DFT results

formula; case; functional; remark; result
TiCl₄/Ge(100)-p(2×2), clean surface with buckled dimers; coverage 0.78 per nm², intact; rev-vdW-DF2//r2SCAN+rVV10; the same calculation in r2SCAN+rVV10 missed its lab check; adsorption energy (negative if bound) -0.90 eV
HfCl₄ adsorbed on bare α-quartz SiO₂(0001) with siloxane-bridge termination; coverage 0.70 per nm², intact; RPBE-D3//r2SCAN+rVV10; not checked against measurements; adsorption energy (negative if bound) -0.42 eV
SiMeCl3 adsorbed on fluorinated monoclinic HfO2(-111), with 18.3 F per nm²; coverage 0.76 per nm², intact; r2SCAN+rVV10; "not checked against measurements; the surface is metastable, as it has a lower form"; adsorption energy (negative if bound) -0.53 eV
Pt(MeCp)Me3 adsorbed on Ru(0001), with a quarter layer of O in hcp hollows (2×2); coverage 0.99 per nm², intact; r2SCAN+rVV10; "not checked against measurements; partly dissociated, with a bond stretched by over 18%"; adsorption energy (negative if bound) -1.44 eV
HfCl4 adsorbed on Si(100)-(2×1), with one Cl on each dimer atom; coverage 0.85 per nm², intact; ωB97M-V//r2SCAN+rVV10; not checked against measurements; adsorption energy (negative if bound) -0.38 eV
Hacac/Pt(111) adsorption system; Hacac: acetylacetone (enol); r2SCAN+rVV10//rev-vdW-DF2; the same calculation in rev-vdW-DF2 missed its lab check; "adsorption energy (negative if bound) -1.67 eV; formation energy (against CH4(g), H2O(g) and H2(g)) 4.36 eV"
SiH4 adsorbed on fluorinated rutile TiO2(110), with 5.2 terminal F and 5.2 bridging F per nm²; coverage 0.87 per nm², intact; RPA@PBEsol//r2SCAN+rVV10; "not checked against measurements; depends on the slab's thickness; the surface is metastable, as it has a lower form; at best metastable, as a reacted form is lower in r2SCAN+rVV10"; adsorption energy (negative if bound) -0.14 eV
CF4 adsorbed on bare RuAl(110); coverage 1.00 per nm², intact; vdW-DF2; the same calculation in r2SCAN+rVV10 missed its lab check; adsorption energy (negative if bound) -0.17 eV
Br* on Mo(321); -; optB88-vdW//rev-vdW-DF2; the same calculation in rev-vdW-DF2 missed its lab check; "adsorption energy (negative if bound) -4.24 eV; formation energy (against HBr(g) and H2(g)) -2.61 eV"
BCl3 adsorbed on β-Si3N4(0001) with 6.0 OH and 6.0 NH per nm²; coverage 0.67 per nm², intact; RPBE-D3//r2SCAN+rVV10; "not checked against measurements; the surface is metastable, as it has a lower form; a bond of the surface opens"; adsorption energy (negative if bound) -0.80 eV
adsorbed I atom on the mixed Al–Ni termination of NiAl(110) in the presence of preadsorbed O (10.7 atoms nm⁻²); 0.94 nm² cell; r2SCAN+rVV10//rev-vdW-DF2; "the same calculation in rev-vdW-DF2 missed its lab check on clean surfaces; the surface itself rearranges"; "adsorption energy (negative if bound) -2.76 eV; change in adsorption energy from the clean surface (positive if weaker) 0.14 eV"
CH₃OH on Al/Ir-terminated IrAl(110); -; RPBE//rev-vdW-DF2; the same calculation in rev-vdW-DF2 missed its lab check; "adsorption energy (negative if bound) -0.25 eV; formation energy (against CH4(g), H2O(g) and H2(g)) 1.03 eV"